GeSiO4 [C2], (001) in-plane biaxial strain of +1.5% by DFT (LDA) => CBM effective mass 0.63 m₀
As4S4TeSe [Imm2], uniaxial ε_[100] = +3%, ε⊥ = 0 by PET-MAD-S 1.6+D3(BJ) (machine-learned potential) => ΔE vs. the undeformed cell 4.926 meV/atom, σ (uniaxial, tension positive) 1.778 GPa